First-principles data

Task: estimate the r²SCAN result for YNiRuP2 (I-4m2).
Answer: electric field gradient Vzz at Y -2.20 ×10²¹ V/m², EFG asymmetry (Y) 0.00, electric field gradient Vzz at Ni -0.74 ×10²¹ V/m², EFG asymmetry (Ni) 0.00, magnitude of the Ni quadrupole coupling constant 2.90 MHz and Ni NQR frequency ν_NQR (highest line) 1.45 MHz

Q: What does r2SCAN+rVV10 give for K2AgP (Cmcm)?
A: The electric field gradient Vzz at P is -2.58 ×10²¹ V/m² and the EFG asymmetry (P) is 0.51.

Q: What does r2SCAN+rVV10 give for La3SbS2 (Immm)?
A: The electric field gradient Vzz at Sb is 1.31 ×10²¹ V/m², the EFG asymmetry (Sb) is 0.28, the magnitude of the Sb quadrupole coupling constant is 17.2 MHz, the Sb NQR frequency ν_NQR (highest line) is 5.07 MHz, the electric field gradient Vzz at S is 1.08 ×10²¹ V/m² and the EFG asymmetry (S) is 0.51.

Q: What does r2SCAN+U give for Na2CoO3 (C2/m)?
A: The electric field gradient Vzz at Co is -14.7 ×10²¹ V/m², the EFG asymmetry (Co) is 0.20, the magnitude of the Co quadrupole coupling constant is 150 MHz and the Co NQR frequency ν_NQR (highest line) is 31.9 MHz.

Q: What does r²SCAN give for Ca2Ag3AuGa4 (P-4m2)?
A: The electric field gradient Vzz at Ca is 0.74 ×10²¹ V/m², the EFG asymmetry (Ca) is 0.04, the magnitude of the Ca quadrupole coupling constant is 0.734 MHz and the Ca NQR frequency ν_NQR (highest line) is 0.157 MHz.

Q: What does r2SCAN+U give for K3MnO3 (P2_1/c)?
A: The electric field gradient Vzz at Mn is 4.68 ×10²¹ V/m², the EFG asymmetry (Mn) is 0.20, the magnitude of the Mn quadrupole coupling constant is 37.3 MHz and the Mn NQR frequency ν_NQR (highest line) is 11.1 MHz.

Q: What does r2SCAN+rVV10 give for C2H10Ce2F10N2 (C2/c)?
A: The electric field gradient Vzz at C is 3.63 ×10²¹ V/m² and the EFG asymmetry (C) is 0.37.

Task: estimate the r2SCAN+rVV10 result for FrGdS4 (P4/nbm).
Answer: electric field gradient Vzz at S 25.7 ×10²¹ V/m², EFG asymmetry (S) 0.05, magnitude of the S quadrupole coupling constant 43.1 MHz and S NQR frequency ν_NQR (highest line) 21.5 MHz